crystal; space group; system; method; remark; ΔE_sub [eV]
FeSi (iron monosilicide); Pm-3m, no. 221; Ta substitutional on Fe (TaFe), 1 of 16 replaced; HSE06; -; 2.98
SrYAgSe3; Cmcm; P substituting for Se (5-fold site), 1 in 18; PBEsol; -; 2.26
RuO3; P6322; P substituting for O, 1 in 18; r2SCAN+rVV10; doubtful: it includes the strain energy of another functional's geometry; -2.78
hcp nickel; P6₃/mmc, no. 194; substitutional Zn (ZnNi), 1 of 36 replaced; PET-OMat-S (machine-learned potential); -; -0.44
2H-tungsten ditelluride; -; As substitutional on W (AsW), 1 of 8 replaced; MACE-MPA-0 (machine-learned potential); doubtful: it includes the strain energy of another functional's geometry; 1.81
TaWReS₆; -; As substitutional on S (AsS) (next to 1 Re and 2 W) in a sheet, 1 of 30 replaced; rev-vdW-DF2; doubtful: it includes the strain energy of another functional's geometry; 2.08
rocksalt tin selenide; -; Ta substitutional on Sn (TaSn), 1 of 16 replaced; MS1; doubtful: it includes the strain energy of another functional's geometry; 2.04
MnSe (manganese selenide); Pmm2, no. 25; Ag substitutional on Mn (AgMn) (7-fold site), 1 of 12 replaced; HSE06; doubtful: it includes the strain energy of another functional's geometry; 2.09
V₂Ir₉Zn; P4/mmm, no. 123; Ti substitutional on vanadium (Ti_V), 1 of 8 replaced; HSE06; -; -0.89
L12 TaRh₃; -; Pb substitutional on Rh (PbRh), 1 of 24 replaced; r2SCAN+rVV10; -; 1.88
ordered Ba₀.₅Ca₀.₅Au; P4/mmm, no. 123; Sr substitutional on Ca (SrCa), 1 of 8 replaced; HSE06; doubtful: it includes the strain energy of another functional's geometry; 0.13
KBaSb; F-43m; Si substituting for Sb, 1 in 8; PBEsol; -; 2.74